First-principles data

In2Sb2SeS (Pm)
functional: TPSSh
remark: doubtful: it includes the strain energy of another functional's geometry
mixing energy relative to InSbSe and InSbS in the Pm structure: -1.865 meV atom⁻¹